Simulation summary

compound & space group & case & functional & remark & result \\
\hline
alpha-Pd3Nb & - & sodium dopant on a palladium site (site 1 of 2), 1 in every 27 substituted & r2SCAN-L & - & density of states within about 0.4 eV of the Fermi level 0.538 states/eV per atom \\
Hf2VC3 & I4/mmm & P substituting for C (next to 2 Hf and 4 V), 1 in 15 & BLYP & doubtful: it includes the strain energy of another functional's geometry & substitution energy -0.41 eV \\
Sc5S7 & C2/m & Se substituting for S (site 4 of 4), 1 in 21 & r2SCAN & - & density of states within about 0.4 eV of the Fermi level 0.244 states/eV per atom \\
yttrium indium selenide (YInSe3) & P3m1 & freestanding sheet, thickness 1 layer & rSCAN & doubtful & ionization potential 7.13 eV \\
intermetallic Ti3Mo2Zn & P4/mmm & - & PET-OMat-S (machine-learned potential) & - & elastic constant C11 179.6 GPa; elastic constant C12 119.4 GPa; elastic constant C13 107.1 GPa; elastic constant C33 161.1 GPa; elastic constant C44 -10.14 GPa \\
thallium iron sulfide (TlFeS2) & C2/m & neutral iron vacancy, 32-atom host supercell & r2SCAN & - & spin polarisation near the Fermi level 87.57 %; net spin moment of the cell 20 μB; largest spin moment on one atom 2.925 μB \\
silver tin titanium sulfide (Ag2SnTiS4) & Pmn2_1 & (110) face, 10.5 Å thick film & PBEsol & - & electron affinity 4.20 eV \\
platinum bismuth selenide (Pt3Bi2Se2) & I2_13 & tin dopant on a platinum site, 1 in every 12 substituted & TM & - & density of states within about 0.4 eV of the Fermi level 0.316 states/eV per atom \\
mercury bismuth arsenide (HgBiAs) & - & (11-20) thin film, ~8 Å thick, outermost Hg replaced by Zn & r2SCAN & - & electron affinity 3.78 eV \\
Mg3IrAu2 & P4/mmm & (110) surface, 6.6 Å film & PBEsol & - & work function 4.23 eV \\
RuAl3 & P42/mnm & (001) surface, 9.8 Å film & r2SCAN & - & surface energy 2.15 J/m² \\
ordered Cd0.2Zn0.8O & I-4 & - & r2SCAN & - & energy of formation -1.55 eV per atom \\
La8AsP3Te4 & R-3m & neutral arsenic on the tellurium site (site 2 of 2), 32-atom host supercell & optPBE-vdW & - & density of states within about 0.4 eV of the Fermi level 0.440 states/eV per atom \\
intermetallic Ca2AgCu2(010) slab & C2/c & 11.1 Å thick film & r2SCAN+D3(BJ) & - & density of states within about 0.2 eV of the Fermi level 0.484 states/eV per atom \\
intermetallic Rh3Al & P4/mbm & - & HSE06 & - & density of states within about 0.4 eV of the Fermi level 0.524 states/eV per atom \\
Fe2SrOS2 & Pmmn & gallium dopant on an iron site, 25% Ga doping & PBEsol & not the ground state & density of states within about 0.4 eV of the Fermi level 0.537 states/eV per atom; spin polarisation near the Fermi level -54.56 %; net spin moment of the cell 10.76 μB; largest spin moment on one atom 2.988 μB \\